Simulation summary

| formula | symmetry | system | theory | remark | calculated band gap [eV] |
|---|---|---|---|---|---|
| Ca2La2Zn | Cmcm | - | vdW-DF3-opt1 | - | 0.00 |
| Ti3WPd2 | Cmmm | at 3 GPa | SG4 | - | 0.00 |
| BeCdP4Pb2 | I-4 | - | HSE | - | 0.51 |
| Br | I4/m | - | HISS | - | 3.49 |
| HfSeTe | P3m1 | at 1.5 GPa | optB88-vdW | - | 0.00 |
| GaIn2Sb3 | Imm2 | - | r²SCAN | doubtful: the gap is so narrow that the bands may be crossed or inverted | 0.05 |
| Al3As3GaSb | R3m | - | DD-r2SCANH | - | 1.27 |
| Cd2HgS2Te | Imm2 | +1.5% biaxial strain in the (010) plane | B1WC | - | 0.89 |
| AlInO2 | I4mm | - | HISS | - | 3.83 |
| CdI2-type NiO2 | - | uniaxial strain ∥ [1-100]: +1.5% | LDA | - | 0.65 |
| AgBaCaIrN | Imma | biaxially strained by -0.5% in the (001) plane | HISS+SOC | - | 0.00 |
| BFSe | Amm2 | - | HSE06+D3 | - | 3.19 |
| AlF4Ga3S4 | P3m1 | - | vdW-DF3-opt2 | - | 3.13 |
| Ag2Al4CuIr | P3m1 | uniaxial strain ∥ [11-20]: +0.8% | r²SCAN | - | 0.00 |
| InAl2N3 | I-4m2 | +3% uniaxial strain along [110], other dimensions held | WC | - | 1.67 |
| AgCs3F6 | P-1 | under 4 GPa | HLE17 | doubtful: the gap is so narrow that the bands may be crossed or inverted | 0.11 |